Simulation summary

When the reaction Ru(PhEt)(Et-chd) → C16H21Ru* + H* (by C-H scission; Ru(PhEt)(Et-chd) = (1-ethyl-1,4-cyclohexadiene)(ethylbenzene)ruthenium) on pristine Pt(111) (surface cell area 1.07 nm²) is calculated with rev-vdW-DF2//r2SCAN+rVV10 (remark: r2SCAN+rVV10 missed its lab check on barriers; crowded by its periodic images; its electronic state is in doubt; the adsorbed molecule has a nearly broken bond), the transition-state energy relative to the adsorbed state is 0.88 eV.
When an O atom (of a hydroxyl; neighbours Zn at 2.00 Å (which has 4 O), Zn at 2.03 Å (4 O), Zn at 2.04 Å (4 O); H at 0.978 Å; 0.98 Å from the defect) at interstitial H (charge +1; as a hydroxyl; nearest metals Zn at 2.3 Å, Zn at 2.6 Å, Zn at 2.6 Å, Zn at 2.7 Å and Ga at 2.8 Å) in amorphous InGaZnO4 (1 eV broadening, energy scale calibrated to ZnO's measured peak) is calculated with r2SCAN with half a core hole (remark: not checked against measurements; a learned potential made the glass), the O K-edge σ_abs at peak 1 of 2 is 1.32 Mb and the absolute height of the 2nd of 2 peaks in the oxygen K-edge absorption spectrum is 1.23 Mb.
We ran DFT (r2SCAN) on the Al_Si–O_Ni pair with O off-center in NiSi (Pnma) (MnP-type, 96-site supercell, pair separation 4.46 Å, lattice-site separation 3.75 Å, no common host neighbors, O coordinated by 3 Si) (remark: not checked against measurements; may include binding to the vacancy beside O) and found that its binding energy (positive for attraction) is 0.073 eV.
We ran HSE06 on r2SCAN geometries on an O atom (bonded to 3 In and 1 Ga; 2.41 Å from the defect) at interstitial H (charge -1; as H on metal; nearest metals In at 1.8 Å, In at 2.2 Å, Ga at 2.3 Å, In at 2.6 Å and Ga at 3.5 Å) in a-InGaO (In:Ga = 2:1) (remark: such values missed their lab check; a learned potential made the glass; usually not the lowest form at this charge) and found that its NQCC C_Q for ¹⁷O is 1.64 MHz.